Computed values

According to rev-vdW-DF2, SiI3CH3* → SiI2CH3* + I* on the Mo/Si-terminated (110) surface of tetragonal MoSi2 (remark: the saddle has no imaginary mode on a rigid slab; the barrier may be too low, as DFT didn't follow the whole path; an earlier saddle may be higher) has a silicon-iodine distance in the activated complex (bond being broken) of 3.70 Å, a net adsorbate charge at the transition state from Bader analysis of -0.71 e and a zero-point energy correction to the forward activation energy of -0.01 eV.
At the rev-vdW-DF2 level, the elementary step SiI2OCH(CH3)2* → SiIOCH(CH3)2* + I* over the silicon-terminated (021) facet of C49-phase TiSi2 (axis convention a < c < b) (remark: the saddle is mainly another motion than the bond's breaking) shows a silicon-iodine distance in the activated complex (bond being broken) of 2.62 Å, an abs(ν_imag) at the TS, rigid slab of 10 cm⁻¹, a net adsorbate charge at the transition state from Bader analysis of -0.66 e and a zero-point energy correction to the forward activation energy of -0.02 eV.